According to r²SCAN+U, Ba₂FeCrO₅ [P-62m] has a density of 5.47 g/cm³ and an energy above competing phases of -20 meV/atom.